Calculated properties

Within r2SCAN molecular dynamics, one impact of a neutral 5 eV H atom on WSe2 monolayer (incident along the normal, aimed at a point 0.1 Å from the highest W atom, on a line that passes 1.84 Å from Se at the top and 1.87 Å from Se at the top, slab at 0 K) (remark: one trajectory, not a mean) is found to have a greatest depth of the H (below the host's highest atom, negative above it) of 0.52 Å, a closest approach of the projectile to any Se atom of 1.77 Å, a closest approach of the projectile to any W atom of 1.15 Å, a greatest recoil energy of any of the slab's Se atoms of 0.03 eV and a greatest recoil energy of any of the slab's W atoms of 0.12 eV.